Cs2PtC2 (P-3m1), P on C's site by r2SCAN with HSE06 band edges → (1+/0) defect level above the top of the valence band 1.09 eV, (1+/0) defect level below the bottom of the conduction band 0.84 eV, (0/1−) defect level above the top of the valence band 1.75 eV, (0/1−) defect level below the bottom of the conduction band 0.18 eV